Computed values

When Ta₂SiC [P6₃/mmc] is calculated with r²SCAN (remark: metallic, and in good metals electrons carry most of the heat), the Wiedemann–Franz electronic thermal conductivity at 300 K is 39 W m-1 K-1, the B/G is 1.96, the longitudinal wave speed c_L is 5.72 km s⁻¹, the speed of sound (transverse waves) is 3.15 km s⁻¹, the average sound speed v_avg is 3.51 km s⁻¹, the Debye temperature is 437 K and the minimum lattice thermal conductivity κ_min is 1.2 W m-1 K-1.

We ran r²SCAN on NbZr₃C₂N₂ [R3̄m] (remark: metallic, and in good metals electrons carry most of the heat) and found that its Wiedemann–Franz electronic thermal conductivity at 300 K is 32 W m-1 K-1, its B/G is 1.46, its longitudinal wave speed c_L is 8.37 km s⁻¹, its speed of sound (transverse waves) is 5.01 km s⁻¹, its average sound speed v_avg is 5.54 km s⁻¹, its Debye temperature is 718 K and its minimum lattice thermal conductivity κ_min is 1.9 W m-1 K-1.